First-principles data

InGaZnO₄ (indium gallium zinc oxide) (P2/m), vacancy on the indium sublattice paired with silicon replacing gallium (VIn–SiGa), cation-ordered model, 6-fold O-coordinated In site, mean neighbour distance 2.19 Å, spin moment 1 μB at charge -1 and 0 μB at charge -2 | hybrid DFT (HSE06) (remark: such energies were too low in their lab check) | E_em for electron capture at q = -1 (vertical, if radiative): 0.53 eV | vertical optical transition energy for hole ionization at q = -1: 2.49 eV
amorphous Ga₂O₃, H atom (of a hydroxyl; nearest O at 0.983 and 1.81 Å; its O has Ga at 1.87 Å (which has 4 O), Ga at 1.98 Å (5 O)) at interstitial H (charge +1; as a hydroxyl; nearest metals Ga at 2.4 Å, Ga at 2.5 Å, Ga at 2.8 Å, Ga at 3.0 Å and Ga at 3.1 Å) | LAK on r2SCAN geometries (remark: such values missed their lab check, which had only other elements; a learned potential made the glass; includes a lasting rearrangement of the glass) | ²H quadrupole coupling constant C_Q: 0.237 MHz | electric-field-gradient (EFG) asymmetry η: 0.07